Compound; Space group; System; measured; Functional; Remark; Result
ytterbium dodecaboride (YbB₁₂); Fm3̄m; -; -; PET-OMat-S (machine-learned potential); -; lowest q = 0 optical phonon frequency ν_opt (minus sign if imaginary) 155.4 cm^-1
Ba₄O₁₀Sn₃; I4/mmm; -; -; HSE; -; theoretical band gap 3.09 eV
CeInPt₄; F4̄3m; (001) biaxial strain, ε = -2%; -; HSE; -; average volume per atom 17.9 Å³/atom
HfNb₃Si₂Sn₂; P6̄m2; -; -; PET-OMat-S (machine-learned potential); -; formation enthalpy -0.28 eV per atom
LiNOV; Pmmn; -; -; GGA-PBEsol; without LO-TO splitting; highest Γ-point phonon frequency 640 cm^-1
CoFe₅GeMn; Cm; -; -; HSE; -; "D(E) averaged from about 0.4 eV below to about 0.4 eV above E_F 0.353 states/eV per atom; spin polarisation near the Fermi level -28.40 %; largest single-site spin moment (m_max) 3.329 μB"
boric oxide-I; -; uniaxially strained by -3% along [0001]; -; DFT-LDA; -; electron effective mass 1.74 m_e
Mn₆SnZn; P6̄m2; in the Mn₆ZnGe lattice; -; PBEsol+DMFT; -; "max. long-lived d moment (PM state) 1.336 μB; instantaneous d-shell moment (maximum over sites) 2.318 μB; quasiparticle mass renormalization 3.107"
AlCoSr₂; R3m; in the Sr₂PdAl lattice; -; MS2; -; "D(E) averaged from about 0.2 eV below to about 0.2 eV above E_F 0.965 states/eV per atom; average band velocity magnitude at E_F 3.060 10⁵ m/s"
CaGe₂S₃; P3̄m1; -; -; SevenNet-0 (machine-learned potential); -; average volume per atom 21.1 Å³/atom
C₅H₅Br₃GaN; P2₁/c; -; -; HSE06+D3(BJ); -; formation enthalpy -0.37 eV per atom
GeSe₆Sn₂; -; two-dimensional structure, biaxial strain ε_∥ = +0.5%; -; PBEsol+D3(BJ); -; IP 5.75 eV
Mg₂TiZn; P4/mmm; -; -; HSE03; -; bulk modulus B 68 GPa
Ba₂LaO₆Sb; Fm3̄m; in the Ba₂DySbO₆ lattice; -; LC-ωPBE; -; theoretical lowest direct bandgap 11.55 eV
PtSSe₃Ta; P3m1; -; -; DFT-LDA; -; theoretical band gap 0.00 eV
Mg₃Se₂Te; Immm; -; -; HSE; -; theoretical lowest direct bandgap 1.541 eV
FeGa₂Hf₂; P4/mbm; -; -; GGA-PBEsol; -; formation enthalpy -0.38 eV per atom
BaGdIO₆; P312; -; -; GGA-PBEsol; -; theoretical band gap 2.05 eV
Ba₃N₃V; Cmcm; -; -; GW (G₀W₀@HSE06); -; theoretical band gap 0.79 eV
Ba₄BrIN₂; R3̄m; -; -; TPSS; -; theoretical lowest direct bandgap 1.114 eV
rock-salt CsCl; Fm-3m; -; "CsCl (CsCl type, Pm-3m): shear modulus = 10.14 GPa (286 K, Hill average from single-crystal constants, ultrasonic pulse); CsCl (cubic, Pm-3m): Young's modulus = 25 GPa (293 K, polycrystal average from single-crystal data)"; WC; -; "isotropic shear modulus μ (Hill approximation) 6.53 GPa; modulus of elasticity (Hill average) 16.93 GPa; single-crystal elastic constant C11 31.77 GPa; single-crystal elastic constant C12 4.95 GPa; single-crystal elastic constant C44 3.85 GPa"
LuMg₃N₃O₃Ti₂; C2/m; -; -; SevenNet-0 (machine-learned potential); -; average volume per atom 10.5 Å³/atom
CoCr; Pm3̄m; -; -; r2SCAN-L; doubtful; theoretical band gap 0.00 eV
lanthanum lutetium oxide (LaLuO₃); P3m1; (112̄0) biaxial strain, ε = +0.8%; -; GGA-PBEsol; doubtful; hole effective mass (harmonic mean over directions) 1.148 m_e